First-principles data

Calculations on the Ta-Au compound TaAu3 (space group P4/mmm, tetragonal) with DFT (r2SCAN) yield a B_0 of 173 GPa.

With r²SCAN + spin-orbit coupling, we obtain for the rubidium aluminum titanium oxide RbAlTi3O8 (space group Cm, monoclinic) a VB spin splitting of 1 meV and a CB spin splitting of 0.00 meV.

With DFT (r2SCAN), we obtain for the Y-V-Co compound Y3VCo8 (space group R3m, rhombohedral) an yttrium 4d density of states at the Fermi energy per eV per yttrium atom of 0.55, a vanadium 3d density of states at the Fermi energy per eV per vanadium atom of 1.59 and a cobalt 3d density of states at the Fermi energy per eV per cobalt atom of 0.79.

With DFT (r2SCAN), we obtain for AcBeThN3 (space group P21/m) a calculated minimum direct band gap with spin-orbit coupling of 1.19 eV.